amorphous InGaZnO4 (cooled at 3 K/ps), In atom (with a share of the trapped electrons; neighbours O at 2.06, 2.20, 2.27 and 2.54 Å; nearest metal In at 2.88 Å; 1.86 Å from the defect) at an O vacancy (charge 0; the missing O was bonded to 3 In; nearest metals In at 1.9 Å, In at 2.0 Å, In at 2.1 Å, Zn at 2.9 Å and Ga at 3.4 Å)
functional: DFT-r2SCAN
remark: a learned potential made the glass
gain of s electrons in the atom's sphere (relative to the same atom without the defect): 0.15